First-principles data

SrAg2GeS3Se (space group P1), Te substituting for S (site 3 of 3), 1 in 12 by GGA-PBEsol → energy of substitution 0.94 eV